crystal  space group  system  functional  remark  result
Bi at the bcc Mo Σ3(110) twist grain boundary  -  1 solute atom per 0.84 nm²  DFT-PBEsol  the same calculation in r2SCAN missed its lab check  segregation energy at the preferred site with respect to the substitutional position in bulk Mo (negative = exothermic) -0.29 eV
H-covered GaP(001)-2×2  -  neutral N atom on P's site, one hydrogen atom per dimer, 1.18 nm² surface cell  r2SCAN+rVV10  this method missed its lab check  segregation energy from the ninth atomic layer to the top atomic layer (a covered site) (negative if favourable) -0.41 eV; segregation energy from the ninth atomic layer to the top atomic layer (a threefold site next to one anion) (negative if favourable) -0.20 eV; segregation energy from the ninth to the third atomic layer (negative if favourable) -0.66 eV; segregation energy E(atomic layer 5) − E(atomic layer 9) -0.02 eV; seventh-layer segregation energy relative to the ninth atomic layer (negative if favorable) -0.16 eV
Mn_Ni substitution at the CSL Σ5 (210)[001] symmetric tilt boundary in CaF2-structured NiSi2  -  Ni substitutional site, 1.9 Å off the boundary plane, 1 solute/1.30 nm²  DFT-r2SCAN  not checked against measurements  segregation energy E_seg (zero: solute substituting in bulk NiSi2, negative: bound) 0.32 eV
amorphous In-Ga-Zn oxide (In:Ga:Zn = 1:4:1)  -  O atom (bonded to 1 In, 2 Ga and 1 Zn; 2.44 Å from the defect) at interstitial H (charge -1; as a hydroxyl; nearest metals In at 2.4 Å, Ga at 2.5 Å, Ga at 2.7 Å, In at 2.8 Å and In at 2.8 Å)  DFT-r2SCAN  such values missed their lab check; a learned potential made the glass; metals trap two of the electrons, and in HSE06 such forms are almost never as stable as charge +1; includes a lasting rearrangement of the glass  oxygen-17 quadrupolar coupling C_Q -4.74 MHz; quadrupolar asymmetry parameter η_Q 0.14
gaseous PtF  -  name: platinum monofluoride  binary-encounter-Bethe (BEB) theory on G0W0 levels//ωB97X-D3(BJ)  not checked against measurements  total electron impact ionisation cross-section at 70 eV 8.58 Å²; total electron impact ionisation cross-section at 100 eV 8.55 Å²; total electron impact ionisation cross-section at 200 eV 7.16 Å²; total electron impact ionisation cross-section at 500 eV 4.43 Å²; total electron impact ionisation cross-section at 1000 eV 2.75 Å²
Mo3Si  Pm-3n  Cr3Si prototype, [100] tensile loading, all other stresses zero  RPBE  the same calculation in r2SCAN missed its lab check; in r2SCAN an instability sets in before the peak  tensile σ_ideal (first true-stress peak) 36.2 GPa
4H-CSi  P63mc  Al-on-C substitution, cubic-like C lattice site (k), N↑ − N↓ = 1 at charge +2 and 2 at charge +1 (moments in μB), local-minimum but not lowest-energy structure at charge +1  HISS  the same atoms are lower as another defect; the spin is unsure; this method missed its lab check  (2+/+) level relative to the valence band maximum 1.25 eV; (2+/+) level's depth below the conduction band minimum 2.43 eV
RhAl(110)/O-terminated α-quartz SiO2(0001) coincidence interface with Ti substituted on Rh sites  -  substitutional at the most loosely packed Rh site, 1.25 nm² per solute, 10:6 supercell matching, rotation 0°, in-plane strain in SiO2 of 0.9% and -1.1%  DFT-r2SCAN  not checked against measurements; an idealized interface, with no sites tried inside the SiO2; the partner has distorted  segregation energy E_seg (zero: solute substituting in bulk RhAl, negative: bound) -4.85 eV